DFT results

- clean (100) surface of TiN, bis(cyclopentadienyl)dihydridomolybdenum adsorbed on a full inhibitor layer of aniline (bound by aniline → C6H6N* + ½ H2; 4.5 per nm²), less one molecule per cell,, 1.78 nm² surface unit cell: r²SCAN+rVV10 (remark: not checked against measurements) molecular adsorption energy (negative if bound) -0.52 eV
- clean Ru(0001) surface, bis(diethylamino)silane adsorbed, 1.57 nm² surface unit cell: RPBE//r²SCAN+rVV10 (remark: not checked against measurements) molecular adsorption energy (negative if bound) 0.80 eV
- a-SiO2 with an OH site density of 4.1 sites/nm², W(CO)6 adsorbed on a full inhibitor layer of (dimethylamino)trimethylsilane (bound by SiMe3(NMe2) + H* → SiC3H9* + C2H7N; 2.8 per nm²), less one molecule per cell,, 1.45 nm² surface unit cell: r²SCAN+rVV10 (remark: not checked against measurements; one patch of a glass that a learned potential made; the slab has a lower form) molecular adsorption energy (negative if bound) -0.61 eV
- bare Cu(111), methoxo(methyl)bis(methylcyclopentadienyl)hafnium adsorbed on a full inhibitor layer of ethanol (bound by EtOH → C2H5O* + ½ H2; 4.7 per nm²), less one molecule per cell,, 1.48 nm² cell: rev-vdW-DF2//r²SCAN+rVV10 (remark: not checked against measurements; the inhibitors move aside, over an unknown barrier) molecular adsorption energy (negative if bound) -0.78 eV
- amorphous Si3N4 slab terminated by F (4.3 per nm²) and NH (4.3 per nm²), aniline adsorbed, 1.16 nm² surface unit cell: rev-vdW-DF2//r²SCAN+rVV10 (remark: not checked against measurements; one patch of a glass that a learned potential made; the slab has a lower form) molecular adsorption energy (negative if bound) -0.84 eV
- a-HfO2 with an OH site density of 6.7 sites/nm², (cyclopentadienyl)tris(dimethylamido)hafnium adsorbed on a full inhibitor layer of benzenethiol (bound by PhSH + OH* → C6H5S* + H2O; 4.2 per nm²), less one molecule per cell,, 1.19 nm² surface unit cell: r²SCAN+rVV10 (remark: not checked against measurements; one patch of a glass that a learned potential made) molecular adsorption energy (negative if bound) -0.90 eV
- a-TiO2 with an OH site density of 4.1 sites/nm², MoO2Cl2 adsorbed on a full inhibitor layer of (dimethylamino)trimethylsilane (bound by SiMe3(NMe2) + H* → SiC3H9* + C2H7N; 3.4 per nm²), less one molecule per cell,, 1.46 nm² surface unit cell: optB88-vdW//r²SCAN+rVV10 (remark: not checked against measurements; one patch of a glass that a learned potential made) molecular adsorption energy (negative if bound) -0.84 eV
- clean W(110) surface, tetrakis(dimethylamido)zirconium adsorbed on a full inhibitor layer of bis(dimethylamino)dimethylsilane (bound by SiMe2(NMe2)2 → SiC4H12N* + C2H6N*; 1.3 per nm²), less one molecule per cell,, 1.48 nm² surface unit cell: optB88-vdW//r²SCAN+rVV10 (remark: not checked against measurements; its electronic state is in doubt) molecular adsorption energy (negative if bound) -2.22 eV
- a-Al2O3 with an OH site density of 7.2 sites/nm², SiH3Cl adsorbed, 1.11 nm² surface unit cell: optB88-vdW//r²SCAN+rVV10 (remark: not checked against measurements; includes a surface proton's move; one patch of a glass that a learned potential made; the slab has a lower form) molecular adsorption energy (negative if bound) -1.03 eV
- hydroxylated monoclinic ZrO2(-111) facet bearing 4.5 bridging OH groups per square nanometer, bis(ethylcyclopentadienyl)ruthenium adsorbed, 1.33 nm² surface unit cell: optB88-vdW//r²SCAN+rVV10 (remark: not checked against measurements) molecular adsorption energy (negative if bound) -1.15 eV
- clean Mo(110) surface, bis(cyclopentadienyl)dihydridomolybdenum adsorbed, 1.12 nm² surface unit cell: rev-vdW-DF2//r²SCAN+rVV10 (remark: this method missed its lab check on desorption; the adsorbed molecule has a nearly broken bond) molecular adsorption energy (negative if bound) -3.22 eV
- a-Ta2O5 with an OH site density of 4.7 sites/nm², bis(ethylcyclopentadienyl)ruthenium adsorbed, 1.27 nm² surface unit cell: optB88-vdW//r²SCAN+rVV10 (remark: not checked against measurements; one patch of a glass that a learned potential made; the slab has a lower form) molecular adsorption energy (negative if bound) -1.55 eV